rVV10 gives Ga8TeSe5S2 (space group P3m1) a calculated E_gap (HOMO-LUMO) of 0.151 eV. HSE03 gives the (11-20) surface plane of Sc4RhAu2Ag (space group R-3m) (4.7 Å film) an electron work function of 3.45 eV. r2SCAN+SOC gives barium-site zirconium (7-fold site) in Ba3Zn3Ga (space group P-1) (1 in 12) a density of states within about 0.4 eV of the Fermi energy of 0.749 states/eV per atom. HSEsol+SOC predicts that KGeTe3 (space group P-1) has a calculated band gap of 1.29 eV.